{"compound": "gaseous Te(nPr)Cl", "method": "PBE0-D3(BJ)", "d(Te-C), centre to ligand [Å]": 2.143, "d(Te-Cl), centre to ligand [Å]": 2.341, "q_IAO of the central Te [e]": 0.42, "Bader partial charge on the Te centre [e]": 0.63}